Calculations on Si-terminated tetragonal MoSi2(112) with adsorbed cyclo[CH(SiH)CHCHCHCH] with rev-vdW-DF2 (remark: the surface itself rearranges) yield a shortest bond between an Si atom of the adsorbate and an Si atom of the surface of 2.35 Å, a smallest bond length between Si of the adsorbate and Mo of the surface of 2.60 Å, a smallest bond length between C of the adsorbate and Si of the surface of 1.95 Å, a length of the Si–H bond in the adsorbed state of 1.51 Å, a length of the Si–C bond in the adsorbed state of 1.95 Å and a longest C-C bond length in the adsorbate of 1.56 Å.